Calculated properties

According to LDA, Al5Cu3Pt2 [No. 123] (uniaxial [110] strain of +2.4%) has a D(E) averaged from about 0.2 eV below to about 0.2 eV above EF of 0.274 states/eV per atom.